HSE06 gives trigonal PbCd₃S₂Te₂ [P3m1] a mean atomic volume of 32 Å³/atom.
PBE0 predicts that GeSiO4 [I41md] (-1% uniaxial strain along [110]) has a computed direct gap E_g,dir of 6.051 eV.
SevenNet-0 (machine-learned potential) predicts that IrO2 [P42/mnm] (-1% uniaxial strain along [110]) has a strain-induced change in total energy of 0.944 meV/atom and a uniaxial tensile stress (negative in compression) of -2.748 GPa.
PBEsol gives WC-type ZrSe [P-6m2] a DOS near E_F (about ±0.2 eV) of 0.112 states/eV per atom.
r²SCAN+D3(BJ) predicts that MgCu3 [I4/mmm] has a computed band gap E_g of 0.0 eV.
r2SCAN gives rhombohedral Ba₃Be₃As₂PH₃ [R3] a heat of formation of -0.8 eV atom⁻¹.
HSE06 gives monoclinic Be₂Si₂P₃Bi [C2] a mass per unit volume of 4.179 g/cm3, an average nearest-neighbour interatomic distance of 2.232 Å, a unit-cell edge length a of 11.80 Å, a b lattice parameter of 5.306 Å, a unit-cell parameter c of 5.327 Å and a lattice angle β of the conventional cell of 116.3 °.
PET-OMAD-S (machine-learned potential) gives tetragonal V₃NbRu₂ [P4/mmm] a heat of formation of -0.2 eV atom⁻¹.
LDA gives cubic SrSnF₆ [Fm-3m] (remark: doubtful: it includes the strain energy of another functional's geometry) a heat of formation of -3.3 eV atom⁻¹.
PBEsol predicts that monoclinic Nb₂Se₅ [C2/m] has an average nearest-neighbour interatomic distance of 2.387 Å, a unit-cell edge length a of 15.04 Å, a lattice angle β of the conventional cell of 90.26 ° and a mean distance between the Se site and its first-shell neighbors of 2.502 Å.
evGW0@PBEsol gives trigonal CsMgRhCl₆ [P312] a computed direct gap E_g,dir of 4.501 eV.
Experiment gives InP (zincblende, F-43m) a thermal conductivity of 0.67 W/(cm K) (300 K, n-type, 7e15 to 2e17 cm-3, macrocrystalline). Experiment gives unstrained InP (phase not stated) a thermal conductivity of 0.68 W/(cm K) (substrate, typical value). Experiment gives unstrained InP (zincblende, F-43m) a thermal conductivity of 68 W/(m K) (298 K). PET-MAD-S 1.6 (machine-learned potential) gives wurtzite InP [P63mc] (+1.5% uniaxial strain along [1-100]) a lowest zone-centre optic mode frequency (negative when imaginary) of 54.24 cm^-1, an orientation-averaged phonon thermal conductivity at 300 K of 65.06 W m-1 K-1, a phonon thermal conductivity κ_ph in the plane normal to c at 300 K of 65.43 W m-1 K-1, a lattice contribution to the c-axis thermal conductivity at 300 K of 64.31 W m-1 K-1 and an average lattice thermal conductivity of the isotopically pure crystal at 300 K of 65.52 W m-1 K-1.
PBEsol gives hexagonal LiBrF₂ [P6₃/mmc] a lowest zone-centre optic mode frequency (negative when imaginary) of -67.93 cm^-1.
PBEsol predicts that tetragonal BeAl₂SiAs₄ [I-42m] has a hole effective mass (harmonic mean over directions) of 0.235 m_0, a G_VRH of 46.65 GPa, a VRH Young's modulus of 116.2 GPa, a C11 of 117.4 GPa and a C12 of 53.34 GPa.
MN15-L predicts that rhombohedral HfSn₂O₆ [R-3] (at 2 gigapascals) has a computed band gap E_g of 3.3 eV.
LDA predicts that orthorhombic ordered Mg₃Ga₀.₅Al₀.₅ [Amm2] has a mean atomic volume of 20 Å³/atom.